Simulation summary

| Crystal | Space group | Functional | Remark | Result |
|---|---|---|---|---|
| BaHfZn4 | P6/mmm, hexagonal | r²SCAN | - | elastic constant (C11) 141 GPa; elastic constant (C12) 45.0 GPa; elastic constant (C13) 22.3 GPa; elastic constant (C33) 112 GPa; elastic constant (C44) 17.8 GPa |
| Y3CoAl3Sn2 | P-62m, hexagonal | r²SCAN | - | elastic constant (C11) 135 GPa; elastic constant (C12) 42.2 GPa; elastic constant (C13) 49.8 GPa; elastic constant (C33) 162 GPa; elastic constant (C44) 84.3 GPa |
| Sr2GeF8 | C2/m, monoclinic | r²SCAN | elastically unstable | elastic constant (C44) 14.9 GPa; elastic constant (C55) 46.7 GPa; elastic constant (C66) 5.6 GPa; elastic constant (C15) -8.8 GPa; elastic constant (C25) 12.0 GPa; elastic constant (C35) -0.7 GPa |
| ThTi2O6 | C2/m | r²SCAN | - | elastic constant (C44) 93.7 GPa; elastic constant (C55) 83.9 GPa; elastic constant (C66) 47.8 GPa; elastic constant (C15) 23.4 GPa; elastic constant (C25) -3.8 GPa; elastic constant (C35) -29.6 GPa |
| Mg4Au5Bi | P4/mmm | r²SCAN | - | elastic constant (C11) 107 GPa; elastic constant (C12) 75.1 GPa; elastic constant (C13) 77.6 GPa; elastic constant (C33) 102 GPa; elastic constant (C44) 22.2 GPa; elastic constant (C66) 41.8 GPa |
| CaMg9Ga3 | C2/m, monoclinic | r²SCAN | - | elastic constant (C44) 31.3 GPa; elastic constant (C55) 19.9 GPa; elastic constant (C66) 21.3 GPa; elastic constant (C15) 0.5 GPa; elastic constant (C25) -4.9 GPa; elastic constant (C35) 0.8 GPa |
| Cu2GaS3 | Cc | r²SCAN | - | elastic constant (C11) 139 GPa; elastic constant (C12) 63.0 GPa; elastic constant (C13) 56.4 GPa; elastic constant (C22) 139 GPa; elastic constant (C23) 55.7 GPa; elastic constant (C33) 146 GPa |
| Ca4Pt7Ge6 | Im-3m, cubic | r²SCAN | - | elastic constant (C11) 180 GPa; elastic constant (C12) 79.2 GPa; elastic constant (C44) 73.9 GPa |
| CoCr2GeO6 | R3, rhombohedral | r2SCAN+U | - | elastic constant (C15) 3.8 GPa |
| tungsten digermanide | Pnma, orthorhombic | r²SCAN | - | elastic constant (C44) 130 GPa; elastic constant (C55) 136 GPa; elastic constant (C66) 144 GPa |
| TiVO3 | R-3, rhombohedral | r2SCAN+U | - | elastic constant (C15) 17.1 GPa |
| CuInGa4Se8 | P-42m, tetragonal | r2SCAN+rVV10 | - | elastic constant (C11) 71.0 GPa; elastic constant (C12) 47.1 GPa; elastic constant (C13) 32.0 GPa; elastic constant (C33) 64.7 GPa; elastic constant (C44) 30.8 GPa; elastic constant (C66) 46.8 GPa |
| HfTe | Pnma, orthorhombic | r²SCAN | - | elastic constant (C44) 58.4 GPa; elastic constant (C55) 64.7 GPa; elastic constant (C66) 87.9 GPa |
| Mg8AgZn2 | C2/m, monoclinic | r²SCAN | - | elastic constant (C11) 76.0 GPa; elastic constant (C12) 20.4 GPa; elastic constant (C13) 31.5 GPa; elastic constant (C22) 94.5 GPa; elastic constant (C23) 35.0 GPa; elastic constant (C33) 89.6 GPa |
| HgZnS2 | Pna21 | r²SCAN | - | elastic constant (C11) 98.2 GPa; elastic constant (C12) 54.9 GPa; elastic constant (C13) 44.1 GPa; elastic constant (C22) 101 GPa; elastic constant (C23) 46.1 GPa; elastic constant (C33) 121 GPa |
| TiMoAs2 | Pmc2_1, orthorhombic | r²SCAN | - | elastic constant (C44) 129 GPa; elastic constant (C55) 137 GPa; elastic constant (C66) 72.9 GPa |
| SrPd2Bi2 | P2_1/m, monoclinic | r2SCAN+rVV10 | - | elastic constant (C46) -5.1 GPa |
| SrTiSi2O7 | C2, monoclinic | r²SCAN | - | elastic constant (C46) 16.7 GPa |
| Sr4MnRuO8 | P4/mmm, tetragonal | r2SCAN+U | - | elastic constant (C11) 260 GPa; elastic constant (C12) 73.5 GPa; elastic constant (C13) 78.6 GPa; elastic constant (C33) 248 GPa; elastic constant (C44) 67.4 GPa; elastic constant (C66) 75.0 GPa |
| MgPt2Al5 | Immm | r²SCAN | - | elastic constant (C11) 91.1 GPa; elastic constant (C12) 85.9 GPa; elastic constant (C13) 102 GPa; elastic constant (C22) 204 GPa; elastic constant (C23) 80.8 GPa; elastic constant (C33) 151 GPa |
| Ba8ZnSn2 | C2/m, monoclinic | r²SCAN | - | elastic constant (C11) 26.7 GPa; elastic constant (C12) 11.3 GPa; elastic constant (C13) 8.3 GPa; elastic constant (C22) 30.7 GPa; elastic constant (C23) 10.8 GPa; elastic constant (C33) 21.7 GPa |
| C9H10N2O5 | P-1, triclinic | r2SCAN+rVV10 | - | elastic constant (C45) 0.4 GPa; elastic constant (C46) 1.1 GPa; elastic constant (C56) 0.7 GPa |
| chopinite Mg3(PO4)2 | P21/c | r²SCAN | - | elastic constant (C44) 73.1 GPa; elastic constant (C55) 60.7 GPa; elastic constant (C66) 49.7 GPa; elastic constant (C15) -26.3 GPa; elastic constant (C25) -12.5 GPa; elastic constant (C35) -18.8 GPa |
| Ba2Pt5P | I4mm | r²SCAN | - | elastic constant (C11) 171 GPa; elastic constant (C12) 91.5 GPa; elastic constant (C13) 82.7 GPa; elastic constant (C33) 167 GPa; elastic constant (C44) 45.2 GPa; elastic constant (C66) 29.4 GPa |
| HoPt2In | P6_3/mmc, hexagonal | r²SCAN | - | elastic constant (C11) 199 GPa; elastic constant (C12) 137 GPa; elastic constant (C13) 101 GPa; elastic constant (C33) 182 GPa; elastic constant (C44) 46.1 GPa |
| Pd4Pt3Zn2 | C2/m, monoclinic | r²SCAN | - | elastic constant (C44) 85.8 GPa; elastic constant (C55) 84.5 GPa; elastic constant (C66) 71.8 GPa; elastic constant (C15) -3.1 GPa; elastic constant (C25) -0.9 GPa; elastic constant (C35) 1.9 GPa |
| HoMoO4Cl | C2/m, monoclinic | r²SCAN | - | elastic constant (C11) 158 GPa; elastic constant (C12) 45.2 GPa; elastic constant (C13) 70.1 GPa; elastic constant (C22) 167 GPa; elastic constant (C23) 29.3 GPa; elastic constant (C33) 132 GPa |
| SrAu2Zn2In | P-3m1, trigonal | r²SCAN | - | elastic constant (C11) 137 GPa; elastic constant (C12) 69.7 GPa; elastic constant (C13) 41.4 GPa; elastic constant (C33) 78.6 GPa; elastic constant (C44) 24.2 GPa; elastic constant (C14) 3.8 GPa |
| TlErP2Se6 | P2_1, monoclinic | r2SCAN+rVV10 | - | elastic constant (C11) 63.5 GPa; elastic constant (C12) 21.2 GPa; elastic constant (C13) 18.9 GPa; elastic constant (C22) 51.0 GPa; elastic constant (C23) 22.5 GPa; elastic constant (C33) 37.1 GPa |
| La4NiPt3 | Pmm2, orthorhombic | r²SCAN | - | elastic constant (C11) 112 GPa; elastic constant (C12) 69.1 GPa; elastic constant (C13) 62.9 GPa; elastic constant (C22) 105 GPa; elastic constant (C23) 76.3 GPa; elastic constant (C33) 97.5 GPa |
| Mn2Al3Si2 | Cm | r²SCAN | - | elastic constant (C11) 277 GPa; elastic constant (C12) 66.4 GPa; elastic constant (C13) 60.2 GPa; elastic constant (C22) 208 GPa; elastic constant (C23) 59.2 GPa; elastic constant (C33) 272 GPa |
| Mn2CoGe | P4/mmm | r²SCAN | - | elastic constant (C11) 238 GPa; elastic constant (C12) 42.4 GPa; elastic constant (C13) 118 GPa; elastic constant (C33) 158 GPa; elastic constant (C44) 115 GPa; elastic constant (C66) 44.2 GPa |